First-principles data

crystal & symmetry & case & functional & remark & result & measured \\
\hline
KMgBi & P4/nmm & (1 0 0) facet, 7.3 Å thick & HSE06@PBE & - & electron affinity (EA) 3.04 eV & - \\
HfZrTiN$_3$ & Imm2 & (0 1 0) facet, 6.7 Å thick & r²SCAN+rVV10 & - & density of states within about 0.2 eV of the Fermi energy 0.325 states/eV per atom & - \\
ordered AlAs$_{0.75}$P$_{0.25}$ & P$\bar{4}$3m & - & PBE0@PBE & - & theoretical bandgap energy 2.65 eV & - \\
HgSe (mercuric selenide) & I$\bar{4}$m2 & neutral mercury-site vacancy, 32-atom supercell at -0.75% equibiaxial strain parallel to (001), Se-rich growth conditions & PBEsol & - & defect formation enthalpy ΔH$_f$ 1.44 eV & - \\
HfZrTi$_3$N$_5$ & Imm2 & - & r²SCAN+rVV10 & doubtful: it includes the strain energy of another functional's geometry & HfZr$_4$N$_5$–HfTi$_4$N$_5$ mixing energy (Immm endmembers as reference) 29.84 meV/atom & - \\
rock-salt barium selenide & Fm$\bar{3}$m & neutral selenium interstitial, supercell of 32 atoms & HSE03 & - & theoretical largest spacing between adjacent energy levels near the Fermi level 2.301 eV; theoretical HOMO-LUMO energy gap ΔE$_{HL}$ 2.301 eV & undoped BaSe (Fm-3m): band gap = 3.7 eV \\
CoAuIn$_2$Al$_2$ & R$\bar{3}$m & (11$\bar{2}$0) facet, 6.3 Å thick & r2SCAN & - & density of states within about 0.2 eV of the Fermi energy 0.545 states/eV per atom & - \\
In2GaSb3 & I-4m2 & (100) surface, 9.0 Å film & PBEsol+D3(BJ) & doubtful: it includes the strain energy of another functional's geometry & surface energy σ 0.70 J m-2 & - \\
Ta$_2$O$_5$ (tantalum(V) oxide) & Pmmn & (0 1 0) facet, 13.1 Å thick & revPBE & doubtful: it includes the strain energy of another functional's geometry & surface energy σ 0.51 J m-2 & - \\
Sn$_2$Ge$_2$Se$_3$Te & Pm & 2D sheet, 1L & optB88-vdW & - & direction-averaged hole mass m$_h$ (harmonic mean) 0.154 m_0 & - \\
MoGe2 & Pnma & neutral Mo vacancy, 24-atom cell & PBE & - & density of states within about 0.4 eV of the Fermi energy 0.264 states/eV per atom & - \\
NiZn & - & thin film exposing the (110) face, thickness of about 12 Å, with substitution of the outermost Zn by Ag & LDA & doubtful & density of states within about 0.2 eV of the Fermi energy 0.554 states/eV per atom & - \\
Fe$_3$Ni$_2$ & C2/m & (1 1 0) facet, 3.7 Å thick & PBE & doubtful: it includes the strain energy of another functional's geometry & surface energy σ 2.81 J m-2 & - \\
CuAlTe$_2$ (copper aluminum telluride) & R$\bar{3}$m & zinc at the copper position, 1/7 substitution & PBEsol & - & density of states within about 0.4 eV of the Fermi energy 0.353 states/eV per atom & - \\
Ca$_2$Ti$_2$MnO$_8$ & C2/m & - & PBE+U & - & theoretical bandgap energy 2.53 eV & - \\
SnZnSe$_2$ & R3m & - & PBEsol+D3 & doubtful: the gap is so narrow that the bands may be inverted & effective mass of electrons 0.29 m_0 & - \\